## the reaction HF* → F* + H* on Ir(211)
RPBE//rev-vdW-DF2 results
remark: not checked against measurements
reaction energy for separately adsorbed reactants and products: -0.73 eV

## decomposition of surface-bound RuH(PF₃)₄ to surface-bound Ru(PF₃)₄ and hydrogen adatom on Ru(0001)
optB88-vdW//rev-vdW-DF2 results
remark: this method puts whole depositions too far uphill; a bond is so stretched that an adsorbate may be little more than its pieces
reaction energy for separately adsorbed reactants and products: -0.34 eV

## surface reaction Al(CH₃)₃(ads) + MoOF₄(ads) → Al(CH₃)₃F(ads) + MoOF₃(ads) on Mo(110)
optB88-vdW//rev-vdW-DF2 results
remark: this method puts whole depositions too far uphill
reaction energy for separately adsorbed reactants and products: -0.50 eV

## F-covered monoclinic HfO₂(1̄11), 18.3 F atoms/nm², ligand transfer F* + SiCl2(CH3)2 → Cl* + SiFCl(CH3)2, which hands Cl to a top Hf atom (originally bonded to 5 F and 3 O), surface unit cell of 1.31 nm²
RPBE//r2SCAN+rVV10 results
remark: not checked against measurements; the ligand ends on another atom; the starting site has a lower form; the surface is metastable, as it has a lower form
reaction energy at infinite separation of both reactants and products: 0.23 eV

## CH₂CH* + O* → C₂H₂* + OH* on Cu(111)
rev-vdW-DF2 results
remark: not checked against measurements
reaction energy for separately adsorbed reactants and products: -0.54 eV

## native cobalt oxide, modelled as wurtzite CoO(0001) with 5.7 bridging OH/nm², reaction [C6H6N]* + HfCl4 → Cl* + [C6H6N]HfCl3* at a full inhibitor layer of aniline (bound by aniline + OH* → C6H6N* + H2O; 3.6 per nm²), less one molecule per cell,, 1.40 nm² surface unit cell
r2SCAN+rVV10 results
remark: not checked against measurements
adsorbed-product state energy with respect to the isolated reactants: -2.14 eV
reaction energy including product desorption, relative to the separated reactants: -0.24 eV

## Ti(NH)Cl₄(ad) → Ti(HCl)NCl₃(ad) on TiN(100) (N/Ti-terminated)
r2SCAN+rVV10//rev-vdW-DF2 results
remark: this method puts whole depositions too far uphill
reaction energy for separately adsorbed reactants and products: 1.48 eV

## the reaction NH2N* → NHN* + H* on Rh(111)
RPBE//rev-vdW-DF2 results
remark: not checked against measurements
reaction energy for separately adsorbed reactants and products: 0.16 eV